(101)-oriented alpha-cristobalite SiO2 with 4.9 Q3 Si-OH surface sites per nm², band of the bend of OH bonded to Si (the higher in wavenumber of 2 such; one mode per cell) at the reacting site before the step Hf-O-H* + SiMe3(NMe2) → Hf-O-SiMe3* + HNMe2 (earlier: HfCl4 binds at O-H and loses Cl as HCl, then H2O replaces the grafted group's Cl with OH, releasing HCl (three times)), slab model with a cell area of 1.6 nm²; PBEsol (remark: not checked against measurements); infrared intensity (per cell, field normal to the surface) 24 km/mol
single Nb atom on freestanding 1T-HfS2 monolayer with one S vacancy in the top S layer, TS for passing through the sheet; r2SCAN+rVV10; deformation energy of the sheet 4.41 eV
an O vacancy holding one H in amorphous In-Sn-Zn oxide (In:Sn:Zn = 4:1:1), charge -1, with H bonded to In at 1.92 Å, In at 1.98 Å, and 2.53 Å from the nearest O; r²SCAN (remark: a learned potential made the glass; this method's wavenumbers just missed their lab check); highest harmonic wavenumber of H 1342 cm-1; Bader charge of H -0.48 e
(10-10) facet of LaCl3, reaction La* + Cl* + Htfac(g) → La(tfac)* + HCl(g) (tfac = trifluoroacetylacetonate) at a top La atom (originally bonded to 8 Cl), in-plane supercell area: 1.96 nm2; r2SCAN+rVV10 (remark: not checked against measurements); reaction energy of the ligand's uptake -0.17 eV
Ru(0001)-(2×2)-O (hcp hollow, 1/4 ML), band of the up-and-down vibration of H bonded to three Ru (one mode per cell) at the reacting site after the step MeOH → OMe* + H* (MeOH dissociates at a bond to H), slab model with a cell area of 1.0 nm²; rev-vdW-DF2 (remark: such values missed their lab check in r2SCAN+rVV10; the product may have lower forms); harmonic wavenumber 1158 cm-1
reaction Co(acac)2* → Co(acac)* + acac* on Co/Si-terminated CoSi(100) precovered with 20.5 Co per nm², 1.56 nm² cell, acac: acetylacetonate; harmonic transition-state theory on optB88-vdW//rev-vdW-DF2 (remark: the same calculation in rev-vdW-DF2 missed its lab check on clean surfaces' barriers; only an estimate, as no saddle converged; may be too fast, as any rise to the separated fragments isn't counted); log10 of the forward rate constant in s⁻¹ (200 °C) -2.3; log10 of the forward rate constant in s⁻¹ (300 °C) 0.3; log10 of the forward rate constant in s⁻¹ (400 °C) 2.2; log10 of the reaction probability per collision from the gas (300 °C) 0.0
argutite (GeO2), As substituting for Ge complexed with As substituting for Ge, charge +1, spin 1/2, about C2v symmetry, nucleus: Ge with 6 O at 1.86 to 1.91 Å, 3.44 Å from the atom with the most spin, mean of 2 alike; HSE06 (remark: this charge is never the stable one); quadrupole coupling eQVzz/h of ⁷³Ge 18.0 MHz; field-gradient asymmetry η 0.58; net spin on the atom (in its Voronoi cell) 0.006 electrons; net s spin on the atom (in its PAW sphere) 0.005 electrons; net p spin on the atom (in its PAW sphere) 0.002 electrons; net d spin on the atom (in its PAW sphere) 0.001 electrons
clean (111) surface of iridium, band of the antisymmetric C-H stretch of CH2 bonded to C and Ir (one mode per cell) at the reacting site before the step Et* + H* → C2H6 (earlier: C2H6 dissociates at a bond to H), slab model with a cell area of 1.0 nm²; r2SCAN+rVV10; mean length of the stretching bonds 1.093 Å; Cartesian force constant between the bond's two atoms (along the bond) 29.8 eV/Å²
Ti2CN (space group I41/amd), Fe at an interstitial site, ordered phase of the alloy; r²SCAN (remark: not checked against measurements); solution energy (against bulk Fe) 6.49 eV
a-GaZnO (Ga:Zn = 5:1), O atom (bonded to 1 Ga and 2 Zn; to 2 Ga and 2 Zn without the defect; 3.31 Å from the defect) at interstitial H (charge -1; as a hydroxyl; nearest metals Zn at 2.5 Å, Ga at 2.5 Å, Ga at 2.6 Å, Ga at 2.6 Å and Ga at 2.8 Å); LAK on r2SCAN geometries (remark: such values missed their lab check; a learned potential made the glass; metals trap two of the electrons); quadrupole coupling C_Q of ¹⁷O -3.20 MHz
TiC (space group Fm-3m), vacancy-mediated migration of Ir, C sublattice, paired with V_C, rich limits at the elemental references or the onset of spontaneous vacancy formation, other compounds not considered; PBEsol on r2SCAN geometries (remark: the same calculation in r2SCAN missed its lab check; diffusion in real samples may be far faster); activation energy of diffusion with equilibrium vacancies (Ti-rich) 1.90 eV; activation energy of diffusion with equilibrium vacancies (C-rich) 2.57 eV
N2O on Mo(110) in the presence of preadsorbed Cp (2.3 × 10¹⁴ cm⁻²), periodic surface cell of 1.75 square nanometres; r2SCAN+rVV10//rev-vdW-DF2 (remark: the same calculation in rev-vdW-DF2 missed its lab check on clean surfaces; an adsorbed state may be short-lived; it may split as it lands); adsorption energy (negative if bound) -3.50 eV
amorphous In-Ga-Zn oxide (In:Ga:Zn = 2:1:2), metal with a share of the trapped electrons at an O vacancy (charge 0); r²SCAN (remark: such values missed their lab check, which had only other elements; a learned potential made the glass; some sites may ionize in a larger cell); size of the quadrupole coupling C_Q of ¹¹⁵In (mean over 20 sites where that is In) 202 MHz; size of the quadrupole coupling C_Q of ¹¹⁵In (lowest of 20 sites where that is In) 67 MHz; size of the quadrupole coupling C_Q of ¹¹⁵In (highest of 20 sites where that is In) 368 MHz; scatter (1σ) of the size of the quadrupole coupling C_Q of ¹¹⁵In (over 20 sites where that is In) 90 MHz; size of the quadrupole coupling C_Q of ¹¹⁵In (mean over the 3 sites where it's bonded to 3 O) 313 MHz; size of the quadrupole coupling C_Q of ¹¹⁵In (mean over the 12 sites where it's bonded to 4 O) 196 MHz
(31-44) twinning boundary in Ti (hcp); LDA + Landauer transport (remark: the same calculation in r2SCAN missed its lab check; its magnetic state is unsure); specific resistance of one spin channel alone (spin up) 4.50 fΩ m²; specific resistance of one spin channel alone (spin down) 4.50 fΩ m²
HfZrO4 (space group Cmmm), Cr substituting for Zr; r²SCAN; distance from the Cr atom to its nearest neighbour, O (charge +2) 1.74 Å; displacement of the Cr atom from the lattice site (charge +2) 0.24 Å; distance from the Cr atom to its nearest neighbour, O (charge -2) 2.10 Å; displacement of the Cr atom from the lattice site (charge -2) 0.00 Å
polar orthorhombic (Pca21) ZrO2 with Se on 3.12% of the anion sites, variable-cell relaxation to zero stress, Zr32O62Se2 supercell; r2SCAN+rVV10 (remark: not checked against measurements); Hill bulk modulus 197 GPa; Hill shear modulus 90 GPa
In-Ga-Zn oxide (amorphous, 5:1:6 metal atomic ratio), O atom (bonded to 2 In and 2 Zn; 2.83 Å from the defect) at an O vacancy holding one H (charge +1; as H on metal; the missing O was bonded to 4 Zn; nearest metals Zn at 1.9 Å, Zn at 1.9 Å, Zn at 1.9 Å, Zn at 2.2 Å and Ga at 3.4 Å); r²SCAN (remark: such values missed their lab check; a learned potential made the glass; the sign means little, as η is near 1); quadrupole coupling C_Q of ¹⁷O -4.21 MHz; field-gradient asymmetry η 1
an O vacancy with added N near the interface of amorphous Al2O3 on amorphous InGaZnO4, 6.4 Å into the amorphous InGaZnO4 from interface 1; r²SCAN (remark: one site in one model; shallow levels aren't counted; the passivant doesn't stay bonded at the defect; the defect moves or rebonds away from this site; includes a wider rearrangement of the stack; a more oxidized form may be more stable; its depth differs with its charge); stable charge with the Fermi level at the VBM of amorphous InGaZnO4 5 e
Si(100)-(2×1), with one Cl on each dimer atom, O atom (in C4H11O3P; bonded to H and P; donating an H bond to Cl; one of 2 alike) of reacted BuPO3H2 (bonded to the surface, from which Cl came loose), coverage 0.42 per nm²; r2SCAN on r2SCAN+rVV10 geometries (remark: other products may be lower); Bader charge of O (ground state) -1.46 e; Bader charge of O (with the core hole, counting its charge) -0.87 e; adsorbate's gain of Bader electrons with the core hole (which overstates the charge transfer) 0.21; range of the initial-state O 1s shifts over the like atoms (highest less lowest) 0.12 eV
Sc-O bond breaking by H2O in the water-solvated Sc(OH)2(H2O)-OSc(OH)2(H2O) cluster model of Sc2O3, model with 3 extra explicit waters, bond hydrolysis in pure water; ωB97M-V/C-PCM//B3LYP-D4 (remark: this method missed its lab check; the change with temperature is unreliable; the metal has fewer neighbors than in many solids, so may react far more easily than its film; the metal may hold too few waters; ωB97M-V's barriers on metals are below measured ones; forms with a further bridge, which can be much lower, were left out); log10 of the Eyring rate per bond in s⁻¹ (80 °C, in pure water) 6.9; log10 of the Eyring rate per bond in s⁻¹ (160 °C, in pure water) 7.8
bare Cu(111), surface Cu atom (bonded to 9 Cu, and to O of the adsorbate; 0.1 Å above the adsorbate-free surface's top heavy atom) beside intact adsorbed tBuOH, coverage 1.14 per nm²; RPBE ΔSCF on r2SCAN+rVV10 geometries (remark: its lab check passed, but had no case like this); core-level Cu 2p3/2 binding energy (from the Fermi level, calibrated to one measured line) 932.43 eV; core-level Cu 2p3/2 binding-energy shift (relative to the substrate's own line) -0.38 eV
hexagonal La2O3 (space group P-3m1), Al on La's site next to Y on La's site, charge -1, spin 1/2, about Cs symmetry, nucleus: O with 1 Y at 2.20 Å and 3 La at 2.34 to 2.43 Å, 2.2 Å from the atom with the most spin, mean of 2 alike; HSE06; isotropic ¹⁷O hyperfine coupling a -3.52 MHz; axial ¹⁷O hyperfine coupling b (A∥ = a + 2b) -4.29 MHz; quadrupole coupling eQVzz/h of ¹⁷O 0.79 MHz; field-gradient asymmetry η 0.38; net spin on the atom (in its Voronoi cell) 0.072 electrons; net p spin on the atom (in its PAW sphere) 0.017 electrons
NbSi2 (space group P6222), In substituting for Si, chemical-potential range limited by precipitation of the pure elements or by vacancies forming spontaneously, without other compounds as competing phases; RPBE on r2SCAN geometries (remark: not checked against measurements); solution energy (Nb-rich, In from bulk In) 1.14 eV; solution energy (Si-rich, In from bulk In) 1.93 eV
the 180° domain wall on (010) in polar orthorhombic (Pca21) Hf0.806Ti0.194O2, with the tetragonal pattern kept and the polar layers in register, one random arrangement of 216 sites; HSE06 on r2SCAN+rVV10 geometries (remark: not checked against measurements); wall energy 168 mJ/m²; mean barrier for the wall to move one step, held flat (with oxygen staying in its cation tetrahedron) 35 mJ/m²
In-Ga-Zn oxide (amorphous, 3:1:1 metal atomic ratio), In atom (with a share of the trapped electrons; neighbours O at 2.15, 2.17, 2.23, 2.32 and 2.33 Å; nearest metal Ga at 3.03 Å; 1.99 Å from the defect) at an O vacancy with one H 2.2 Å away (charge -1; as H on metal; the missing O was bonded to 4 In; the metals nearest to the vacant site are In at 1.8 Å, In at 2.0 Å, In at 2.4 Å, In at 2.6 Å and In at 3.7 Å); HSE06 on r2SCAN geometries (remark: such values missed their lab check, which had only other elements; a learned potential made the glass; it may ionize in a larger cell; metals trap two of the electrons, and in HSE06 such forms are almost never as stable as charge +1); quadrupole coupling C_Q of ¹¹⁵In 63 MHz; field-gradient asymmetry η 0.51
bare cubic TaN(100), distorted, surface Ta atom (bonded to 5 N, and to F of the adsorbate; 0.5 Å below the adsorbate-free surface's top heavy atom; one of 4 alike) beside reacted SF4 (split into S (on Ta) and 4 × F (on Ta)), coverage 0.65 per nm²; RPBE ΔSCF on r2SCAN+rVV10 geometries (remark: its lab check passed, but had no case like this; the thin slab distorts; the surface is metastable, as it has a lower form; the slab is probably too thin, so it may be 0.4 eV off; its calibration, in a metal, may not carry over; other products may be lower); core-level Ta 4f7/2 binding energy (from the Fermi level, calibrated to one measured line) 24.24 eV
the gas-phase protolysis PtF6 + CH3CH2OH → Pt(CH3CH2O)F5 + HF; r2SCAN-D4//ωB97X-D3(BJ) (remark: the same calculation in ωB97M-V missed its lab check on activation energies; strong spin-orbit coupling is left out); transition-state enthalpy at 298 K (relative to the separated reactants, triplet path, step 2 of 2) -5.5 kJ/mol
Cl substituting for Al at the coincidence interface of Al3Sc(111) with N-terminated wurtzite AlN(000-1), lowest-energy site, one solute atom per 1.16 nm², 4:13 surface unit cell match, twist angle 13.9°, AlN strain 3.2% and 3.2%; r²SCAN (remark: an idealized interface, with no sites tried inside the AlN); shortest Cl-Al distance from the solute 2.40 Å; shortest Cl-Sc distance from the solute 2.53 Å; shortest Cl-N distance from the solute 2.87 Å; Bader charge of the Cl solute -0.94 e; Voronoi volume of the Cl solute 21.1 Å³
rhombohedral LaAlO3, H at an interstitial site complexed with Sr substituting for La, charge 0, atom: Al with 6 O at 1.81 to 2.06 Å, 2.0 Å from the defect; HSE06 ΔSCF on r2SCAN geometries (remark: such values missed their lab check, which had only other elements); core-level Al 2p binding-energy shift (relative to the perfect crystal) 0.24 eV
aqueous-phase Sn–O bond scission in the SnO2 cluster model Sn(OH)3-OSn(OH)3 by HO2⁻ without O–O cleavage in the anion, 3 additional explicit waters, etchant concentration 1 mol/L, via initial coordination of the entering group to the metal; PBE0-D3(BJ)/SMD//B3LYP-D4 (remark: this method missed its lab check; in ωB97M-V/SMD it lies below a neighboring minimum, so is no barrier from that side; includes the metal's uptake of water; the metal may hold too few waters; forms with a further bridge, which can be much lower, were left out); Gibbs energy of the second transition state relative to the separated reactants (H transfer, 25 °C) -130.6 kJ/mol
rutile TiO2 with 1 Mg for Ti and 1 O vacancy in 8 formula units, lowest arrangement found, (101) film clamped to the lattice of RuO2, space group P1, the ideal rutile cell's axes; LDA (remark: not checked against measurements; for one orientation of the dopants; the film keeps a shear from its dopants' order); lattice constant a 4.581 Å; lattice constant b 4.431 Å; lattice constant c 2.967 Å
solid Ga2(NHtBu)2(NMe2)4, molecular crystal, space group P21/c, Z = 2 in the primitive cell, hypothetical structure based on the Al analogue; rev-vdW-DF2; density 1.363 g/cm³; lattice constant along the unique axis 15.581 Å